At the DFT (LDA) level, Ti5Nb (Amm2) shows an electronic density of states near the Fermi level (within about 0.2 eV) of 1.373 states/eV per atom. In experiments on MnCo2Sn (Fm-3m), the ordered moment is 4 μB (L2_1, for Mn). According to DFT-HSE06, full-Heusler MnCo2Sn has an electronic density of states near the Fermi level (within about 0.2 eV) of 0.562 states/eV per atom, a spin polarisation near the Fermi level of -49.77 % and a maximum local spin moment of 3.799 μB. According to DFT (LDA), Mo2IrAg2Pt3 (Pmm2) (-1% uniaxial deformation along [001]) has an electronic density of states near the Fermi level (within about 0.2 eV) of 0.947 states/eV per atom. At the DFT (LDA) level, IrPdGe2Si2 (R-3m) shows an electronic density of states near the Fermi level (within about 0.2 eV) of 0.256 states/eV per atom.